formula, case, theory, remark, result
clean molybdenum (110) surface, "ordered monolayer of the carboxylic acid C13H23F3O2 (R-COOH → RCOO* + ½ H2, R = 12,12,12-trifluorododecyl), 3.58 molecules per square nanometre, with 1 in the computational cell", rev-vdW-DF2, "a carboxylate has bent over, and binds through its carbon too", number of tail bonds in the gauche conformation 0 per cell; average number of bonds to the surface 6 per molecule; average O(molecule)–Mo(surface) bond distance 2.17 Å; average C(molecule)–Mo(surface) bond distance 2.40 Å
clean copper (100) surface, "ordered monolayer of the thiol C11H24OS (R-SH → RS* + ½ H2, R = 11-hydroxyundecyl), 5.26 molecules per square nanometre, with 2 in the computational cell", rev-vdW-DF2, without the metal adatoms that real thiolates bind, number of tail bonds in the gauche conformation 0 per cell; average number of bonds to the surface 4 per molecule; average S(molecule)–Cu(surface) bond distance 2.42 Å